Simulation summary

With LAK, we obtain for Mg$_9$Te$_8$S in R3m (far pair) (remark: doubtful: it includes the strain energy of another functional's geometry) an interaction energy of the pair (negative for attraction) of -0.118 eV.